Crystal & Case & Method & Remark & Result \\
\hline
α-cristobalite SiO2(101) with 4.9 single silanols per nm² & reaction O-AlMe2* + H2O → O-AlMe(OH)* + CH4 (co-reactant's ligand exchange; following O-H* + AlMe3 → O-AlMe2* + CH4; the grafted Al is bonded to one O and one OH of the surface), 1.63 nm² cell & rev-vdW-DF2//r²SCAN+rVV10 & not checked against measurements & adsorption energy before reaction (negative if bound) -0.89 eV; reaction energy after desorption of the gaseous product, relative to the separated reactants -1.47 eV; overall reaction energy at the best site found, separated reactants to separated products -1.85 eV; reaction energy ΔE, separated reactants → adsorbed products (before desorption) -1.18 eV \\
(2×1)-reconstructed Si(100) carrying one Br on every dimer atom & etch step (*Si)2(*SiBr)SiBr + Br2(g) → (*Si)2SiBr2 + *SiBr2 (Br2 breaking the Si-Si dimer bond), cell area 1.18 nm² & rev-vdW-DF2//r²SCAN+rVV10 & not checked against measurements & adsorption energy before reaction (negative if bound) -0.23 eV \\